Computed values

Ti2Ge (space group R-3m) | PET-MAD-S 1.6 (machine-learned potential) | mean atomic volume 18.1 Å³ per atom
Cr3Hf2N6Zr (space group Amm2), at 12 GPa | PBE | density of states within about 0.4 eV of the Fermi energy 0.313 states/eV per atom | spin polarization near the Fermi level -1.88 % | maximum local spin moment 2.089 Bohr magnetons